Compound	Symmetry	Case	measured	Functional	Result
rhombohedral molybdenum disulfide	-	2D sheet, layer count 1	MoS2 (P63/mmc): electron affinity = 4 eV	r²SCAN+rVV10	electron affinity 4.40 eV
monoclinic MoW (001) surface	#11	15.4 Å thick	-	EAM (force field)	surface energy 3.12 J/m2